Simulation summary

According to r²SCAN, trigonal Cd5MgCa2BaAsP5 [P3m1, No. 156] has a ratio of r2SCAN's gap to the mean electron mass of 5.1 eV/mₑ.